Computed values

We ran r²SCAN on C substituting for P (site 1 of 2) in MgPtP (space group Pmc21) (1 in 8) and found that its unit-cell edge length a is 3.873 Å, its b-axis length is 8.195 Å, its unit-cell parameter c is 6.230 Å, its average nearest-neighbor distance at the 3-coordinate dopant site is 2.206 Å and its ΔV/V (per-atom volumes) is -3.223 %.

When neutral interstitial carbon in Al3Co2Si (space group Fd-3m) (24-atom cell) is calculated with PBEsol+DMFT, the largest paramagnetic-state d-shell local moment at long times is 0.076 μ_B and the largest instantaneous d-electron local moment is 1.322 μ_B.

When C substituting for N (site 2 of 4) in YSc6N7 (space group Immm) (14.3% C) is calculated with HSE, the computed energy gap between occupied and unoccupied states is 0.000 eV.

When Gd substituting for Ti in B2 TiRu (space group Pm-3m) (1 in 16) is calculated with r²SCAN, the average DOS within approximately ±0.4 eV of the Fermi level is 0.268 states/eV per atom, the DOS spin polarization near EF is -2.97 %, the total spin magnetic moment of the cell is 7.128 μ_B and the maximum local spin moment is 6.805 μ_B.

We ran HSE on a (010) slab of MnPdTe4 (about 8 Å thick ({11-20} on the underlying hexagonal axes), with Cd for the outermost Mn) and found that its computed band-gap energy is 0.00 eV.

We ran r²SCAN on O substituting for N (site 2 of 3) in Nb4VN5 (space group P-6m2) (1 in 20) and found that its average DOS within approximately ±0.4 eV of the Fermi level is 0.101 states/eV per atom.

We ran OFR2 on the (11-20) face of PtRu5 (space group P-6m2) (8.1 Å film) (remark: doubtful: it includes the strain energy of another functional's geometry) and found that its specific surface energy is 3.36 J/m2.

When a neutral Pt-on-Ni antisite (site 1 of 2) in FePtPdNi (space group Amm2) (32-atom cell) is calculated with GGA-PBEsol, the average DOS within approximately ±0.4 eV of the Fermi level is 0.962 states/eV per atom, the DOS spin polarization near EF is -50.64 %, the total spin magnetic moment of the cell is 36.37 μ_B and the maximum local spin moment is 3.154 μ_B.